At the WC level, VMo2 in P-3m1 (remark: doubtful: it includes the strain energy of another functional's geometry) shows an E_f of -0.11 eV per atom.

At the LDA level, ordered CaCd0.5Zn0.5OS in P3m1 shows an E_f of -2.06 eV per atom.

At the PBEsol level, Au3Cu7 in C2/m shows a bulk modulus B of 171 GPa.

According to HSE06, AgInAl2Te4 in I-4 (remark: doubtful) has a calculated E_gap of 0.23 eV.

According to HSE06+BSE, LiNbO3-type ZnTiO3 in R3c has a ground-state direct-exciton binding energy of 0.566 eV, a lowest optically allowed excitonic transition energy of 4.201 eV and a refractive index n at 589 nm with electron-hole interaction of 2.331.

According to r2SCAN+D3(BJ), Nb5S2 in I4/mmm has a mean atomic volume of 16.9 Å³/atom.

At the MS2 level, TiVO4 in Pmc21 (+1.5% biaxial strain in the (001) plane, other dimensions held) shows a calculated E_gap of 0.00 eV.

At the PBEsol level, K2AgAuTe2 in P-6m2 shows a density of states N(E) averaged over approximately E_F ± 0.2 eV of 0.029 states/eV per atom, a Hill shear modulus of 15.57 GPa, an E_VRH of 39.75 GPa, a stiffness matrix element C11 of 86.02 GPa, a stiffness matrix element C12 of 46.43 GPa and a stiffness matrix element C13 of 10.56 GPa.

At the r²SCAN level, LaAu4Al3 in P4/mmm shows a density of states N(E) averaged over approximately E_F ± 0.2 eV of 0.506 states/eV per atom, a Hill shear modulus of 29.06 GPa, an E_VRH of 79.60 GPa, a stiffness matrix element C11 of 143.0 GPa, a stiffness matrix element C12 of 62.25 GPa and a stiffness matrix element C13 of 87.22 GPa.

At the DD-r2SCANH level, tetragonal strontium zirconate (at 6 GPa) shows a calculated direct band gap of 6.254 eV.

At the rev-vdW-DF2 level, VTiPtSe6 in P3m1 (on the lattice of VSnPtSe6) shows a net spin moment of 0.13 Bohr magnetons per atom.

According to SevenNet-0+D3(BJ) (machine-learned potential), SrLa2S2F4 in I4/mmm has an E_f of -3.49 eV per atom.